DFT results

Calculations on YScHfSe5 (Cmc21) with r²SCAN+rVV10 yield a volume of 24.2 Å³/atom.
Calculations on TiWSn2 (No. 2) with r²SCAN yield a net moment of 0.00 μB/atom.